Calculations on a single Cu adatom on Ru(0001) with Ag in a quarter of its top layer with transition-state theory on RPBE with PBEsol's prefactor (remark: not checked against measurements; the added element's arrangement is assumed) yield a rate per path of hopping in the easiest direction (25 °C) of 120000 s⁻¹, a rate per path of hopping in the easiest direction (100 °C) of 3.4e+06 s⁻¹ and a rate per path of hopping in the easiest direction (250 °C) of 1.6e+08 s⁻¹.
With PBE0-D3(BJ)/SMD//B3LYP-D4 with no outer waters, we obtain for the aqueous conversion of [CoI2(H2O)4] (octahedral, quartet) to [CoI2(H2O)2] (tetrahedral, quartet) (balanced by liquid water) (remark: not checked against measurements) a standard Gibbs energy change at 25 °C of -10.2 kJ/mol.
Calculations on CH<sub>2</sub>CNCH* → CH<sub>2</sub>CN* + CH* on Co/Si-terminated CoSi<sub>2</sub>(110) with harmonic transition-state theory on rev-vdW-DF2 (remark: this method missed its lab check on barriers) yield a log10 of the forward rate constant in s⁻¹ (200 °C) of 1.3, a log10 of the forward rate constant in s⁻¹ (300 °C) of 3.4, a log10 of the forward rate constant in s⁻¹ (400 °C) of 4.9 and a log10 of the backward rate constant in s⁻¹ (300 °C, per site at unit coverages) of 3.2.
Calculations on HF<sub>2</sub>⁻ etching of the Sn–O bond in Sn(OH)<sub>3</sub>–OIn(OH)<sub>2</sub>(H<sub>2</sub>O) in aqueous solution, as a cluster model of an oxide of In, Ga, Zn or Sn such as IGZO or ITO (3 further explicit waters, etchant at 1 mol/L, a path on which the metal first binds the new group) with B3LYP-D4/C-PCM (remark: this method missed its lab check; the metal has fewer neighbors than in many solids, so may react far more easily than its film; the metal may hold too few waters; ωB97M-V's barriers on metals are below measured ones; forms with a further bridge, which can be much lower, were left out) yield a Gibbs energy rise at 25 °C (between the two points that set ωB97M-V's barrier) of 64.0 kJ/mol.
With r2SCAN on HSE06 geometries, we obtain for Mg on Hf's site next to Sc on Hf's site in monoclinic HfO2 (space group P21/c) (charge 0, spin 1/2, about C1 symmetry, nucleus: Mg with 7 O at 2.00 to 2.44 Å, part of the defect, 2.44 Å from the atom with the most spin) a net spin on the atom (in its Voronoi cell) of 0.002 electrons.
Calculations on an O atom (bonded to 3 In and 2 Ga; 3.36 Å from the defect) at an O vacancy (charge 0; the missing O was bonded to 2 In and 2 Ga; nearest metals Ga at 1.6 Å, Ga at 1.7 Å, In at 2.6 Å, In at 2.8 Å and Ga at 3.4 Å) in amorphous In-Ga oxide (In:Ga = 2:1) with DFT-r2SCAN (remark: not checked against measurements; a learned potential made the glass; includes a lasting rearrangement of the glass; with the core hole its sign may differ) yield an initial-state O 1s binding-energy shift (relative to its element's mean in the defect-free film) of 0.24 eV and an initial-state O 1s binding-energy shift (relative to the same atom without the defect) of 0.12 eV.
With ωB97X-D3(BJ), we obtain for the transition state of the gas-phase reaction Ru(EtCp)(dmpd) + Si(NH2)4 → Ru(EtCp)(NH2) + Si(NH2)3(CH(C(CH2)(CH3))2) (singlet path, step 1 of 2; second reactant: a molecular model of an amino group; surface modeled: silicon nitride; dmpd: 2,4-dimethylpentadienyl) (remark: another of the model's groups binds in the highest saddle, which may lie too low) a magnitude of the imaginary frequency of 205 cm-1, a Ru-N distance (additional bond between the two reactants) of 2.19 Å, a Ru-N Mayer bond order (additional bond between the two reactants) of 0.40, a Ru-Si distance (additional bond between the two reactants) of 2.70 Å, a Ru-Si Mayer bond order (additional bond between the two reactants) of 0.13 and a total Hirshfeld charge on the first reactant's atoms of -0.08 e.
Calculations on the reaction H2O(g) → OH* + H* (dissociative adsorption; OH goes to the Sn atom and H to the Ge atom) at the two atoms of one dimer (bare Ge and bare Sn) on otherwise H-passivated Ge(001)-2×1 surface (2.56 nm² cell) with transition-state theory on HSE06-D3(BJ)//r2SCAN+rVV10 with a ωB97M-V cluster correction (remark: r2SCAN+rVV10 missed its lab check on barriers) yield a log10 of the rate of crossing the barrier in s⁻¹ (from the gas at 1 Torr, per free site, 300 °C) of -2.0, a log10 of the rate of crossing the barrier in s⁻¹ (from the gas at 1 Torr, per free site, 400 °C) of -1.4, a log10 of the rate of crossing the barrier in s⁻¹ (from the gas at 1 Torr, per free site, 500 °C) of -0.8, a log10 of the rate constant of crossing the barrier in s⁻¹ (from the adsorbed state, 300 °C) of 2.8, a log10 of the rate constant of crossing the barrier in s⁻¹ (from the adsorbed state, 400 °C) of 4.1 and a log10 of the rate constant of crossing the barrier in s⁻¹ (from the adsorbed state, 500 °C) of 5.2.
Calculations on the reaction N-Ta(NMe2)4* + N → N-Ta(NMe2)3(NMeCH2)* + NH (hydrogen abstraction by a radical; following N-H* + Ta(NMe2)5 → N-Ta(NMe2)4* + HNMe2; the grafted Ta is bonded to one N of the surface) on TaN(0001) (θ phase), NH-terminated with every next-layer N site filled by NH (0.89 nm² cell) with rev-vdW-DF2//r2SCAN+rVV10 (remark: not checked against measurements; its electronic state is in doubt) yield an adsorption energy before reaction (negative if bound) of -0.44 eV, a reaction energy (from the separated reactants to the separated products) of -0.06 eV, a reaction energy (from the separated reactants to the adsorbed products, before desorption) of -1.07 eV and a desorption energy of the gaseous product of 1.01 eV.
Calculations on a surface W atom (bonded to 10 W, and to Si and I of the adsorbate; 0.1 Å above the adsorbate-free surface's top heavy atom; one of 2 alike) beside intact adsorbed SiH2I2 on bare W(110) (coverage 0.88 per nm²) with r2SCAN on r2SCAN+rVV10 geometries (remark: at best metastable, as a reacted form is lower) yield a Bader charge of W (ground state) of 0.16 e and a Bader charge of W (with the core hole, counting its charge) of -0.45 e.
With rev-vdW-DF2, we obtain for the surface reaction Rh(acac)(CO)<sub>2</sub>* -> Rh(CO)<sub>2</sub>* + acac* on the (111) surface of Rh precovered with 3.8 CO per nm² (1.57 nm² cell, acac: acetylacetonate) a Rh-O distance in the transition state (breaking bond) of 2.60 Å, a magnitude of the transition state's imaginary frequency (rigid slab) of 59 cm-1, a net Bader charge on the adsorbate in the transition state of -0.60 e and a zero-point correction to the forward barrier of -0.05 eV.
With DFT-r2SCAN, we obtain for Ru substituting for Al at the coincidence interface of NiAl(110) with bcc Ta(110) (one solute atom per 0.70 nm², matched at 2:3 surface cells, rotated by 0°, Ta strained by 0.1% and 0.1%) (remark: this method missed its lab check; an idealized interface, with no sites tried inside the Ta; the conductor would break within itself first) a Rice-Wang change in the work of separation per solute atom (negative if embrittling) (solute on the NiAl fracture surface) of 1.06 eV and a change in the work of separation per area (solute on the NiAl fracture surface) of 0.24 J/m².
With G0W0@ωB97X-D3(BJ)//ωB97X-D3(BJ), we obtain for gaseous CF3OCF=CF2 (name: perfluoro(methyl vinyl ether)) (remark: not checked against measurements) a binding energy of occupied level 16 (counted from the highest, with levels of like energy grouped) of 35.0 eV, a binding energy of occupied level 17 (counted from the highest, with levels of like energy grouped) of 39.3 eV and a binding energy of occupied level 19 (counted from the highest, with levels of like energy grouped) of 40.9 eV.
Calculations on dissociation of adsorbed CCCCC into adsorbed CCC and C2 on Al/Cu-terminated η2-CuAl(001) (axis setting b < c < a) with harmonic transition-state theory on r2SCAN+rVV10//rev-vdW-DF2 (remark: the same calculation in rev-vdW-DF2 missed its lab check on barriers; the barrier may be far too high, as the path may not begin at the reactant's lowest pose) yield a log10 of the forward rate constant in s⁻¹ (200 °C) of -2.6, a log10 of the forward rate constant in s⁻¹ (300 °C) of 0.1, a log10 of the forward rate constant in s⁻¹ (400 °C) of 2.0 and a log10 of the backward rate constant in s⁻¹ (300 °C, per site at unit coverages) of 7.6.
With ωB97M-V/SMD//B3LYP-D4 with 12 explicit outer waters and a learned potential's vibrations, we obtain for the aqueous conversion of [Co(C2H6NO)(H2O)4]²⁺ (octahedral, singlet, ligand bound by 1 alcohol O and 1 amine N) to [Co(C2H7NO)(OH)(H2O)3]²⁺ (octahedral, singlet, ligand bound by 1 alcohol OH and 1 amine N, protonated at coordinated alcohol O) (balanced by liquid water; ligand, in any protonation state: ethanolamine) (remark: not checked against measurements; unsure by about 10 kJ/mol) a standard Gibbs energy change at 25 °C of 11.0 kJ/mol.
Calculations on a Sb-for-Ta substitution (Sb<sub>Ta</sub>) in Ta<sub>2</sub>C (tantalum carbide) (space group P-3m1, No. 164) with optB86b-vdW on r2SCAN geometries (remark: not checked against measurements) yield a solution energy (against bulk Sb and bulk Ta) of 3.91 eV.
Calculations on the reaction O-AlMe2* + H2 → O-AlHMe* + CH4 (co-reactant's ligand exchange; following O-H* + AlMe3 → O-AlMe2* + CH4; the grafted Al is bonded to one O and one OH of the surface) on (101) surface of α-cristobalite SiO<sub>2</sub> with 4.9 Q³ silanols per nm² (1.63 nm² cell) with transition-state theory on rev-vdW-DF2//r2SCAN+rVV10 (remark: r2SCAN+rVV10 missed its lab check on barriers) yield a log10 of the rate of crossing the barrier in s⁻¹ (from the gas at 1 Torr, per free site, 100 °C) of -17.7, a log10 of the rate of crossing the barrier in s⁻¹ (from the gas at 1 Torr, per free site, 200 °C) of -12.9, a log10 of the rate of crossing the barrier in s⁻¹ (from the gas at 1 Torr, per free site, 300 °C) of -9.8 and a log10 of the rate of crossing the barrier in s⁻¹ (from the gas at 1 Torr, per free site, 400 °C) of -7.6.
Calculations on the Pd3Si-terminated Fe2P-type Pd2Si(0001) / 7 atomic planes of Ta-terminated rock-salt TaN(111) / Pd3Si-terminated Fe2P-type Pd2Si(0001) junction (listed from the bottom up, matched at 1:4:1 surface cells, strained by up to 2.7%, each crystal's close-packed rows turned from the last one's by 9° then 9°, the two leads aligned) with DFT-PBEsol (remark: the same calculation in r2SCAN missed its lab check; an idealized interface; a layer is distorted or partly rebuilt; a lower structure may exist) yield a work of adhesion (between the lower Pd2Si and the TaN) of 4.38 J/m² and a work of adhesion (between the TaN and the upper Pd2Si) of 4.38 J/m².
Calculations on the aqueous cleavage of the Si-N bond of Si(NHSiH3)(OH)2-NHSiH3 (a cluster model of silicon nitride) by water (helped by NH3) (3 further explicit waters, etchant at 1 mol/L, associative path) with PBE0-D3(BJ)/SMD//B3LYP-D4 (remark: this method missed its lab check; ωB97M-V's Si-N barriers are far below those from measured etch rates) yield a Gibbs energy barrier at 25 °C (largest rise from the reactants or any minimum reached first) of 60.4 kJ/mol and a log10 of the Eyring rate per bond in s⁻¹ (25 °C, 1 mol/L of etchant) of 2.2.
With PBEsol on rescaled r2SCAN geometries, we obtain for Cl trapped at a vacancy of Ta in TaB2 (space group P6/mmm) (Cl next to 10 B and 2 Ta) (remark: not checked against measurements; the real crystal is probably full of vacancies, unlike this ideal one; the small cell strains the interstitial, raising its energy) a binding energy of interstitial Cl to the vacancy (positive if they attract, without zero-point energy) of 4.92 eV and a binding energy of interstitial Cl to the vacancy (positive if they attract, with zero-point energy from r2SCAN) of 4.96 eV.
Calculations on a single Nb adatom on a MoTe<sub>2</sub> monolayer (unreacted with the surface) with rev-vdW-DF2 (remark: the same calculation in r2SCAN+rVV10 missed its lab check; rests on an intact structure that is metastable against reacting with the surface; the program warned about an electronic state) yield a binding energy against the free atom (positive if bound) of 2.39 eV.
Calculations on the gas-phase ion-pair formation e⁻ + Mn(EtCp)(OH) → Mn(EtCp)⁺ + OH⁻ + e⁻ with PBE0-D3(BJ)//ωB97X-D3(BJ) (remark: not checked against measurements) yield a thermochemical threshold energy at 0 K of 9.00 eV.
With DFT-HSE06, we obtain for the B_Si–H complex near the Si(001)/HfO<sub>2</sub> interface (0.0 Å into the amorphous HfO2 from interface 1, the upper (001) face of Si against HfO2) (remark: one site in one model; includes a wider rearrangement of the stack; the passivant doesn't stay bonded at the defect; not checked against measurements) a binding energy (positive if bound) relative to a free H atom (Fermi level at the VBM of Si) of 3.43 eV and a binding energy (positive if bound) relative to a free H atom (Fermi level at mid-gap of Si) of 2.87 eV.
Calculations on the gas-phase abstraction Ti(N(CH3)2)3Cp + CH3 → Ti(CH3NCH2)(N(CH3)2)2Cp + CH4 with r2SCAN-D4//ωB97X-D3(BJ) (remark: the same calculation in ωB97M-V missed its lab check on activation energies) yield an activation enthalpy at 298 K (from separated reactants, doublet path) of 9.3 kJ/mol.